DFT results

[WC] PbTa2SiC2Ge2 (P2) (remark: doubtful: it includes the strain energy of another functional's geometry): energy of mixing ΔE_mix (reference states: PbSi3C2Ge2 and PbTa3C2Ge2, both in space group Cmm2) = -39.17 meV atom⁻¹